## Cd$_6$Cs$_6$Te$_{11}$ (Pmc2$_1$), gap: HSE06, wavelength: 589, thickness: 500
r2SCAN+rVV10 with independent particles and HSE06's gap results
polarization anisotropy of the absorption onset: 1.04 eV
linear absorption coefficient at a wavelength of 589 nm: 4.06 per μm
theoretical maximum solar cell efficiency for a film 500 nm thick: 19.3 %
ion-clamped dielectric constant within the independent-particle approximation (IPA): 5.94

## LuNaO$_2$ (R$\bar{3}$m), gap: HSE06, wavelength: 589, thickness: 500
r2SCAN with independent particles and HSE06's gap results
polarization anisotropy of the absorption onset: 0.12 eV
linear absorption coefficient at a wavelength of 589 nm: 0.00 per μm
theoretical maximum solar cell efficiency for a film 500 nm thick: 0.0 %
ion-clamped dielectric constant within the independent-particle approximation (IPA): 3.34
constringence: 43.7

## BLiO$_2$ (R$\bar{3}$m), gap: HSE06, wavelength: 589, thickness: 500
r2SCAN with independent particles and HSE06's gap results
polarization anisotropy of the absorption onset: 0.87 eV
linear absorption coefficient at a wavelength of 589 nm: 0.00 per μm
theoretical maximum solar cell efficiency for a film 500 nm thick: 0.0 %
ion-clamped dielectric constant within the independent-particle approximation (IPA): 2.50
constringence: 64.0

## 3C-SiC (F-43m), gap: HSE06, wavelength: 589, thickness: 500
r2SCAN with independent particles and HSE06's gap results
polarization anisotropy of the absorption onset: 0.00 eV
linear absorption coefficient at a wavelength of 589 nm: 0.00 per μm
theoretical maximum solar cell efficiency for a film 500 nm thick: 0.0 %
ion-clamped dielectric constant within the independent-particle approximation (IPA): 6.11
lab value: electronic permittivity 6.38 (3C, infrared transmission)

## Ge2Se3 (Cmcm)
r2SCAN with independent particles and HSE06's gap results
polarization anisotropy of the absorption onset: 0.40 eV
ion-clamped dielectric constant within the independent-particle approximation (IPA): 7.10
theoretical maximum solar cell efficiency for a film 500 nm thick: 18.6 %
linear absorption coefficient at a wavelength of 589 nm: 3.69 per μm

## GeSnTe$_5$Zn$_3$ (R3m)
r2SCAN with independent particles and HSE06's gap results
polarization anisotropy of the absorption onset: 0.03 eV
ion-clamped dielectric constant within the independent-particle approximation (IPA): 13.49
theoretical maximum solar cell efficiency for a film 30 nm thick: 18.5 %
linear absorption coefficient at a wavelength of 589 nm: 19.87 per μm

## Ba16GeO17 (P21/m), gap: HSE06, wavelength: 589, thickness: 500
r2SCAN+rVV10 with independent particles and HSE06's gap results
polarization anisotropy of the absorption onset: 1.55 eV
linear absorption coefficient at a wavelength of 589 nm: 2.20 per μm
theoretical maximum solar cell efficiency for a film 500 nm thick: 25.3 %
ion-clamped dielectric constant within the independent-particle approximation (IPA): 4.00

## HgZnSi2As4 (Pc), gap: own, wavelength: 1064, thickness: 500
r2SCAN with independent particles and HSEsol's gap results
polarization anisotropy of the absorption onset: 0.18 eV
linear absorption coefficient at a wavelength of 1064 nm: 0.00 per μm
theoretical maximum solar cell efficiency for a film 500 nm thick: 25.6 %
ion-clamped dielectric constant within the independent-particle approximation (IPA): 11.44

## CdLu$_2$S$_4$ thiospinel, gap: HSE06, wavelength: 400, thickness: 500
r2SCAN+rVV10 with independent particles and HSE06's gap results
polarization anisotropy of the absorption onset: 0.00 eV
linear absorption coefficient at a wavelength of 400 nm: 0.90 per μm
theoretical maximum solar cell efficiency for a film 500 nm thick: 11.8 %
ion-clamped dielectric constant within the independent-particle approximation (IPA): 5.61

## YZr3Rh3PtSb4 (R3m)
r2SCAN with independent particles and HSE06's gap results
polarization anisotropy of the absorption onset: 0.25 eV
ion-clamped dielectric constant within the independent-particle approximation (IPA): 14.64
theoretical maximum solar cell efficiency for a film 30 nm thick: 9.5 %
linear absorption coefficient at a wavelength of 589 nm: 1.44 per μm

## LiMgAuAl2O5 (P21/m)
r2SCAN with independent particles and HSE06's gap results
polarization anisotropy of the absorption onset: 1.14 eV
ion-clamped dielectric constant within the independent-particle approximation (IPA): 4.69
theoretical maximum solar cell efficiency for a film 500 nm thick: 3.5 %
linear absorption coefficient at a wavelength of 589 nm: 0.00 per μm

## DyHS (P$\bar{6}$m2)
r2SCAN+rVV10 with independent particles and HSE06's gap results
polarization anisotropy of the absorption onset: 1.05 eV
ion-clamped dielectric constant within the independent-particle approximation (IPA): 6.85
theoretical maximum solar cell efficiency for a film 500 nm thick: 3.1 %
linear absorption coefficient at a wavelength of 589 nm: 0.00 per μm

## tetragonal AgInSe$_2$, gap: HSE06, wavelength: 1550, thickness: 500
r2SCAN+rVV10 with independent particles and HSE06's gap results
polarization anisotropy of the absorption onset: 0.17 eV
linear absorption coefficient at a wavelength of 1550 nm: 0.00 per μm
theoretical maximum solar cell efficiency for a film 500 nm thick: 28.2 %
ion-clamped dielectric constant within the independent-particle approximation (IPA): 7.62
lab value: electronic permittivity 7.2 (chalcopyrite)

## BaC$_2$O$_5$ (Pc), gap: HSE06, wavelength: 266, thickness: 500
r2SCAN with independent particles and HSE06's gap results
polarization anisotropy of the absorption onset: 0.26 eV
linear absorption coefficient at a wavelength of 266 nm: 0.00 per μm
theoretical maximum solar cell efficiency for a film 500 nm thick: 0.0 %
ion-clamped dielectric constant within the independent-particle approximation (IPA): 2.54
constringence: 64.7

## Cu6Ge2HI6Br (P3m1)
r2SCAN with independent particles and HSE06's gap results
polarization anisotropy of the absorption onset: 1.59 eV
ion-clamped dielectric constant within the independent-particle approximation (IPA): 6.30
theoretical maximum solar cell efficiency for a film 500 nm thick: 26.2 %
linear absorption coefficient at a wavelength of 589 nm: 1.37 per μm

## Cu$_2$Rb$_2$SSe (P$\bar{6}$m2)
r2SCAN+rVV10 with independent particles and HSE06's gap results
polarization anisotropy of the absorption onset: 2.42 eV
ion-clamped dielectric constant within the independent-particle approximation (IPA): 5.50
theoretical maximum solar cell efficiency for a film 500 nm thick: 31.1 %
linear absorption coefficient at a wavelength of 589 nm: 4.68 per μm

## N$_4$O$_8$Ta$_4$TiZr (P$\bar{1}$), gap: own, wavelength: 589, thickness: 500
r2SCAN with independent particles and r2SCANh's gap results
polarization anisotropy of the absorption onset: 0.07 eV
linear absorption coefficient at a wavelength of 589 nm: 0.00 per μm
theoretical maximum solar cell efficiency for a film 500 nm thick: 0.8 %
ion-clamped dielectric constant within the independent-particle approximation (IPA): 6.59
constringence: 17.7

## TiNb6V4O14 (C2/c), gap: HSE06, wavelength: 589, thickness: 500
r2SCAN+U with independent particles and HSE06's gap results
polarization anisotropy of the absorption onset: 0.42 eV
linear absorption coefficient at a wavelength of 589 nm: 7.29 per μm
theoretical maximum solar cell efficiency for a film 500 nm thick: 23.7 %
ion-clamped dielectric constant within the independent-particle approximation (IPA): 8.95

## Ca$_2$FeO$_6$Os (Cm), gap: own, wavelength: 589, thickness: 50
r2SCAN+U with independent particles and r2SCAN+U's gap results
polarization anisotropy of the absorption onset: 0.08 eV
linear absorption coefficient at a wavelength of 589 nm: 18.45 per μm
theoretical maximum solar cell efficiency for a film 50 nm thick: 20.5 %
ion-clamped dielectric constant within the independent-particle approximation (IPA): 7.19

## LiSeSi (P$\bar{3}$m1)
r2SCAN with independent particles and HSE06's gap results
polarization anisotropy of the absorption onset: 1.45 eV
ion-clamped dielectric constant within the independent-particle approximation (IPA): 7.06
theoretical maximum solar cell efficiency for a film 500 nm thick: 30.7 %
linear absorption coefficient at a wavelength of 589 nm: 3.27 per μm

## O$_7$P$_2$Ti (Pc), gap: HSE06, wavelength: 589, thickness: 500
r2SCAN+rVV10 with independent particles and HSE06's gap results
polarization anisotropy of the absorption onset: 0.19 eV
linear absorption coefficient at a wavelength of 589 nm: 0.00 per μm
theoretical maximum solar cell efficiency for a film 500 nm thick: 0.0 %
ion-clamped dielectric constant within the independent-particle approximation (IPA): 2.85
constringence: 38.6

## CuO$_3$Sc (Pnma)
r2SCAN+U with independent particles and r2SCAN+U's gap results
polarization anisotropy of the absorption onset: 0.00 eV
ion-clamped dielectric constant within the independent-particle approximation (IPA): 10.40
linear absorption coefficient at a wavelength of 589 nm: 43.44 per μm
theoretical maximum solar cell efficiency for a film 50 nm thick: 29.5 %

## Ga5As5H5I2BrCl2 (P3m1)
r2SCAN with independent particles and HSE06's gap results
polarization anisotropy of the absorption onset: 2.20 eV
ion-clamped dielectric constant within the independent-particle approximation (IPA): 5.81
theoretical maximum solar cell efficiency for a film 500 nm thick: 23.1 %
linear absorption coefficient at a wavelength of 589 nm: 1.10 per μm

## BIr (F$\bar{4}$3m)
r2SCAN with independent particles and G0W0's gap results
polarization anisotropy of the absorption onset: 0.00 eV
ion-clamped dielectric constant within the independent-particle approximation (IPA): 50.93
theoretical maximum solar cell efficiency for a film 500 nm thick: 13.5 %
linear absorption coefficient at a wavelength of 589 nm: 124.37 per μm

## Ca$_3$LiMg$_5$P$_5$S (P3m1), gap: G0W0, wavelength: 589, thickness: 500
r2SCAN with independent particles and G0W0's gap results
polarization anisotropy of the absorption onset: 0.06 eV
linear absorption coefficient at a wavelength of 589 nm: 0.00 per μm
theoretical maximum solar cell efficiency for a film 500 nm thick: 0.3 %
ion-clamped dielectric constant within the independent-particle approximation (IPA): 5.90

## Sn13O24 (P42/m), gap: G0W0, wavelength: 589, thickness: 500
r2SCAN with independent particles and G0W0's gap results
polarization anisotropy of the absorption onset: 0.19 eV
linear absorption coefficient at a wavelength of 589 nm: 0.05 per μm
theoretical maximum solar cell efficiency for a film 500 nm thick: 3.6 %
ion-clamped dielectric constant within the independent-particle approximation (IPA): 4.19

## Ba3ZrSnO6 (R-3c)
r2SCAN with independent particles and HSE06's gap results
polarization anisotropy of the absorption onset: 1.34 eV
ion-clamped dielectric constant within the independent-particle approximation (IPA): 4.74
theoretical maximum solar cell efficiency for a film 500 nm thick: 16.4 %
linear absorption coefficient at a wavelength of 589 nm: 0.00 per μm

## Ca2AgCuO4 (Cmce)
r2SCAN with independent particles and HSE06's gap results
polarization anisotropy of the absorption onset: 0.14 eV
ion-clamped dielectric constant within the independent-particle approximation (IPA): 9.68
theoretical maximum solar cell efficiency for a film 30 nm thick: 18.5 %
linear absorption coefficient at a wavelength of 589 nm: 40.68 per μm

## CaLi$_2$S$_4$Si$_4$ (P$\bar{3}$m1)
r2SCAN+rVV10 with independent particles and HSE06's gap results
polarization anisotropy of the absorption onset: 1.55 eV
ion-clamped dielectric constant within the independent-particle approximation (IPA): 6.52
theoretical maximum solar cell efficiency for a film 500 nm thick: 28.1 %
linear absorption coefficient at a wavelength of 589 nm: 4.18 per μm

## CaO$_6$Ta$_2$ (P$\bar{3}$1m), gap: HSE06, wavelength: 589, thickness: 500
r2SCAN with independent particles and HSE06's gap results
polarization anisotropy of the absorption onset: 0.06 eV
linear absorption coefficient at a wavelength of 589 nm: 0.00 per μm
theoretical maximum solar cell efficiency for a film 500 nm thick: 0.0 %
ion-clamped dielectric constant within the independent-particle approximation (IPA): 3.92
constringence: 36.9

## Zn3Ga2Te4 (Pmm2)
r2SCAN+rVV10 with independent particles and HSE06's gap results
polarization anisotropy of the absorption onset: 0.95 eV
ion-clamped dielectric constant within the independent-particle approximation (IPA): 9.53
theoretical maximum solar cell efficiency for a film 500 nm thick: 14.5 %
linear absorption coefficient at a wavelength of 589 nm: 6.05 per μm

## Ga$_9$In$_3$O$_{17}$ (P6$_3$/mmc)
r2SCAN+rVV10 with independent particles and HSE06's gap results
polarization anisotropy of the absorption onset: 0.31 eV
ion-clamped dielectric constant within the independent-particle approximation (IPA): 3.71
theoretical maximum solar cell efficiency for a film 500 nm thick: 3.9 %
linear absorption coefficient at a wavelength of 589 nm: 0.00 per μm